Calculated properties

- Cd2SnGeAs4 (No. 40): PET-OMat-S (machine-learned potential) bulk modulus 45 GPa